First-principles data

hexagonal Al₆LaY (space group P-6m2, No. 187) by GGA-PBEsol → DOS within ~0.4 eV of EF 0.347 states/eV per atom
trigonal AsGa₃N₂ (space group P3m1, No. 156), point defect S_N (site 1 of 2), 1 out of 8 by LAK → DOS within ~0.4 eV of EF 0.096 states/eV per atom